Computed values

DFT-r2SCAN predicts that Sr5Ge2N6 (space group C2/c, monoclinic) has an average Bader charge of Sr of 1.47 e, an average Bader charge of Ge of 1.81 e and an average Bader charge of N of -1.83 e.

DFT-r2SCAN gives Co2Ir (space group Immm, orthorhombic) a hyperbolic bandwidth of 0.00 eV and an average interband ε₂ between 800 and 2500 nm of 46.

DFT-r2SCAN predicts that MoCrB2 (space group I41md) has a Mo 4d PDOS at E_F (states/eV/Mo atom) of 0.57, a Cr 3d PDOS at E_F (states/eV/Cr atom) of 1.12 and a B 2p PDOS at E_F (states/eV/B atom) of 0.092.

DFT-r2SCAN gives Ra2CdMoO6 (space group Fm-3m) an atomic volume of 15.1 Å³ per atom.

DFT-r2SCAN predicts that Zr2NiCu3Al2 (space group P3m1) has a second-order elastic constant C11 of 254 GPa, a second-order elastic constant C12 of 95.0 GPa, a second-order elastic constant C13 of 87.0 GPa, a second-order elastic constant C33 of 248 GPa, a second-order elastic constant C44 of 69.5 GPa and a second-order elastic constant C14 of 11.4 GPa.

DFT-r2SCAN gives Sr2Rh2As (space group C2/c, monoclinic) a L* of 76, a CIELAB red-green coordinate a* of 2, a b* value of 8 and a C* of 8.

r²SCAN+rVV10 predicts that AgTcCl4 (space group P-1, triclinic) has a m_e* (15° from [001]) of 8.0 m_e and an electron effective mass at 17° from the normal to the bc plane of 12 m_e.

DFT-r2SCAN gives ZrGaAl (space group Pnma, orthorhombic) a computed VBM–CBM gap of 0.00 eV.

DFT-r2SCAN gives BaPd2SnSb (space group P21/m) a V_zz(Sb) of 7.01 ×10²¹ V/m², an asymmetry parameter η of the Sb EFG tensor of 0.11, an absolute value of eQV_zz/h at the antimony nucleus of 92.0 MHz and a highest Sb NQR frequency of 27.5 MHz.

DFT-HSE06 predicts that KInVCl6 (space group P-31c, trigonal) has a computed VBM–CBM gap of 2.97 eV.

r²SCAN+rVV10 shifted to the HSE06 gap predicts that Pa2Br5 (space group P2_1/m, monoclinic) has a refractive index n for 589 nm light polarised at 36° to the c axis of 1.71, a RI at 589 nm (vibration direction 34° from a) of 2.15 and a refractive index along the b axis at 589 nm of 3.24.

DFT-r2SCAN gives Ni5InAl4 (space group P4/mmm, tetragonal) a shear modulus of 71.2 GPa, a Young's modulus of 187 GPa, a negative ratio of transverse to axial strain of 0.31, a mass per unit volume of 6.91 g/cc, a B of 166 GPa and a universal anisotropy index A^U of 1.6.

DFT-r2SCAN predicts that VWCo6 (space group P-6m2, hexagonal) has a bulk modulus B of 258 GPa.

DFT-r2SCAN predicts that Ti2NiGa (space group P4/mmm, tetragonal) has a Ti 3d PDOS at E_F (states/eV/Ti atom) of 0.66, a Ni 3d PDOS at E_F (states/eV/Ni atom) of 0.48, a Ga 4s PDOS at E_F (states/eV/Ga atom) of 0.017 and a Ga 4p PDOS at E_F (states/eV/Ga atom) of 0.11.

DFT-r2SCAN predicts that Pd2ZnIn (space group P4/mmm, tetragonal) has an electron occupation of the 5p subshell per indium atom of 2.3 and a centroid of the occupied In 5p PDOS (E_F = 0) of -3.92 eV.

r²SCAN+rVV10 predicts that LiPb2YSe4 (space group P2/m, monoclinic) has a m_e* of 0.50 m_e.